Computed values

Compound  Space group  Theory  Remark  Magnetic moment [μ_B/atom]
intermetallic Ni₅Pd₃  P4/mmm, tetragonal  r2SCAN meta-GGA  the magnetic order is undecided  0.56